- Co₅Ni₂ in C2/m: r²SCAN (remark: 65% if the elements aren't told apart) area fraction of the dominant facet family in the Wulff shape 33 %